[r2SCAN+rVV10] Li2GeMoN4 [I-4]: formation enthalpy = -0.59 eV per atom
[r2SCAN-L] Y2PTe [R-3m]: formation enthalpy = -1.73 eV per atom
[PBEsol] CoLaH6 [R-3m]: formation enthalpy = -0.48 eV per atom
[SevenNet-0 (machine-learned potential)] Ba2LiO2Br [R-3m]: formation enthalpy = -2.32 eV per atom
[HSE06] Ba2N2Br [C2/c]: formation enthalpy = -1.16 eV per atom
[OFR2] InGa3Al2As6 [P3m1]: formation enthalpy = -0.40 eV per atom
[PBEsol] PbSrLi2As2 [P-3m1]: formation enthalpy = -0.69 eV per atom
[HSE06] CuRuHfMg [F-43m]: formation enthalpy = -0.28 eV per atom
[SevenNet-l3i5 (machine-learned potential)] AlZnPdTi [F-43m]: formation enthalpy = -0.49 eV per atom
[r2SCAN] BiMg2PO6 [Cmcm]: formation enthalpy = -2.49 eV per atom
[HSE06] Sc3Ru2Ni [Cmmm] (remark: doubtful: it includes the strain energy of another functional's geometry): formation enthalpy = -0.72 eV per atom
[SG4] Zn2Hg3STe4 [Cm]: formation enthalpy = -0.22 eV per atom